Computed values

Crystal & Symmetry & Case & Functional & Result \\
\hline
Cu$_{2}$SrSi & Cmcm, #63 & (100) surface plane & DFT-r2SCAN & surface energy 1.00 J m-2 \\
TaBa$_{2}$TlO$_{6}$ & R$\bar{3}$, #148 & - & DFT-r2SCAN & magnetization M 0.00 Bohr magnetons per atom \\